DFT results

Q: What does r2SCAN on HSE06 geometries give for the vacancy-Si pair (V(N)–Si(N)) in β-Si3N4 (charge -1, spin 1/2, on the N site with 3 Si at a mean 1.74 Å and the N site with 3 Si at a mean 1.74 Å, about C1 symmetry, nucleus: N with 3 Si at 1.71 to 1.77 Å, 4.65 Å from the atom with the most spin) (remark: this charge is never the stable one)?
A: The ¹⁴N nuclear quadrupole coupling constant is -1.84 MHz and the atomic spin population (Voronoi partitioning) is 0.041 electrons.